First-principles data

Calculations on BaHgSe (No. 194) with evGW0 yield a theoretical energy band gap of 1.4 eV. Calculations on Hf2GaSb3 (No. 115) with DFT (r2SCAN) yield an average volume per atom of 22 Å³/atom.